Calculated properties

Compound, Space group, System, Theory, Remark, IP [eV]
Sc2Se2S, C2/m, "(10-1) surface, ending in Sc2Se2S over Sc2Se2S, from the bulk band edges", hybrid DFT (HSE06), -, 5.81
half-Heusler HfIrSb (100) surface, -, "top layer half a layer of Ir, then HfSb, from the bulk band edges", DFT (r2SCAN), -, 4.52
BaPdF5 (10-2) surface, C2/c, "top layer 2 F, then BaPdF, from the bulk band edges", DFT (r2SCAN), -, 6.17
Ba3Al2P4 (001) surface, Pnma, "top layer Ba, then P, from the bulk band edges", hybrid DFT (HSE06), -, 3.23
RuPSe (010) surface, P21/c, "top layer PSe, then Ru, from the bulk band edges", DFT (r2SCAN), -, 5.03
Cu2Al2SeS3 (001) surface, C2, "top layer S, then Al, from the bulk band edges", DFT (r2SCAN), -, 5.72
SrTm2O4 (100) surface, Pnma, "top layer half a layer of Sr, then O, O, Tm2O, O, O, Tm2O, O, O, 2 Sr and O, from the bulk band edges", DFT (r2SCAN), 4f levels left out, 4.19
Ag2In2SeS3 (110) surface, C2, "top layer Se, then In, from the bulk band edges", r2SCAN+rVV10, -, 5.72
C6H15NO8 (100) surface, P21, "top layer H (out of HO), then H, O (out of HO) and H, from the bulk band edges", hybrid DFT (HSE06), -, 7.42
HgCd3Te4 (110) surface, P-43m, "top layer Cd2Te2, then HgCdTe2, from the bulk band edges", hybrid DFT (HSE06), -, 5.58
β-molybdenum disilicide (10-10) surface, -, "top layer half a layer of Mo, then 2 Si, from the bulk band edges", DFT (r2SCAN), -, 3.76
CaMo2O4 (311) surface, Fd-3m, "top layer 2 O (out of 3 O), then O, from the bulk band edges", r2SCAN+U, -, 4.25
rubidium tetrachloromanganate(II) (Rb2MnCl4), I4/mmm, "(101) slab, top layer half a layer of Cl, then Rb, from the bulk band edges", hybrid DFT (HSE06), -, 6.45
strontium orthostannate (Sr2SnO4), P42/ncm, "(001) slab, top layer 2 O, then 2 Sr, from the bulk band edges", hybrid DFT (HSE06), -, 5.32
Al4Sb3As (210) surface, P-43m, "top layer half a layer of Al, then 2 Sb, from the bulk band edges", r2SCAN+rVV10, -, 5.12
double perovskite Sr2AlSbO6 (311) surface, -, "top layer half a layer of Sb, then SrO3, from the bulk band edges", hybrid DFT (HSE06), -, 6.15
PZT 75/25 (Pb4Zr3TiO12), Pm, "(010) slab, top layer half a layer of O, then PbTiO, from the bulk band edges", hybrid DFT (HSE06), -, 6.90
WO3, P-421m, "(001) surface, ending in half a plane of O over W, from the bulk band edges", DFT (r2SCAN), -, 7.96
Ag2PdF6, P42/mnm, "(110) surface, ending in F over 2 F, from the bulk band edges", hybrid DFT (HSE06), -, 8.25
monoclinic Ba2CoSi2O7 (010) surface, -, "top layer 2 Ba, then 2 O, from the bulk band edges", hybrid DFT (HSE06), -, 3.47
strontium tetraborate (SrB4O7), Pmn21, "(110) slab, top layer SrO, then O, from the bulk band edges", DFT (r2SCAN), -, 6.57
SrBi2B4O10 (01-1) surface, P-1, "top layer O, then O and Bi, from the bulk band edges", hybrid DFT (HSE06), -, 7.16
ZnAl4O7, C2/c, "(100) surface, ending in half a plane of ZnO over AlO2, from the bulk band edges", hybrid DFT (HSE06), -, 8.38
VSbO5 (110) surface, C2/c, "top layer O (out of VO), then V (out of VO) and O, from the bulk band edges", DFT (r2SCAN), -, 9.86
rhabdophane-type lanthanum phosphate (21-30) surface, -, "top layer O (out of LaPO6), then O, half a layer of La2P2O2, O, LaPO5 (out of LaPO6) and O, from the bulk band edges", hybrid DFT (HSE06), -, 8.39
Sr9Cu2Zn4O14, C2/m, "(20-1) surface, ending in O over O and Sr, from the bulk band edges", DFT (r2SCAN), -, 4.65
lithium hexafluorobismuthate (LiBiF6), R-3, "(0001) slab, top layer half a layer of Li, then 3 F, from the bulk band edges", hybrid DFT (HSE06), -, 11.02
V9Te8, P1, "(100) surface, ending in 2 Te over V, from the bulk band edges", hybrid DFT (HSE06), -, 5.73
Ba3Te4O11 (001) surface, P-1, "top layer O (out of BaO3), then Te, BaO2 (out of BaO3) and O, from the bulk band edges", DFT (r2SCAN), -, 5.21
CaNiCoF6 (100) surface, P42nm, "top layer 2 F, then F, from the bulk band edges", r2SCAN+U, -, 7.71
Ca2HfS4 (110) surface, Cmmm, "top layer half a layer of Ca, then S, from the bulk band edges", hybrid DFT (HSE06), -, 3.82
Ag2HgSnTe2Se2, C2, "(001) surface, ending in half a plane of Hg over Te, from the bulk band edges", r2SCAN+rVV10, -, 5.13